DFT results

alpha-alumina, Br_O, M_tot = 1 μ_B at q = 0, M_tot = 0 μ_B at q = -1 by HISS (remark: one charge is never the lowest (negative U); this method missed its lab check) => transition level above valence band (0/-1) 8.07 eV, transition level below conduction band (0/-1) 1.37 eV
vacancy of Se beside a vacancy of Se in free-standing monolayer PdSe2 (pentagonal) by r2SCAN+rVV10+SOC (remark: such values missed their lab check) => transition level above valence band (-1/-2) 2.22 eV, transition level below conduction band (-1/-2) -0.62 eV, transition level relative to the vacuum level (-1/-2) -3.38 eV
4H-SiC [P63mc], Na on Si's site, on the 2a site with 4 C neighbours at a mean 1.88 Å by DD-RSH-CAM => transition level above valence band (-2/-3) 2.35 eV, transition level below conduction band (-2/-3) 0.99 eV
Al substituting for Hf in free-standing monolayer 1T-HfS2 by dielectric-dependent range-separated hybrid r2SCAN (remark: depends on the cell's size; one charge is never the lowest in HSE06 (negative U); such values missed their lab check) => transition level above valence band (+1/0) 0.90 eV, transition level below conduction band (+1/0) 2.15 eV, transition level relative to the vacuum level (+1/0) -6.59 eV, transition level above valence band (0/-1) 0.67 eV, transition level below conduction band (0/-1) 2.38 eV, transition level relative to the vacuum level (0/-1) -6.82 eV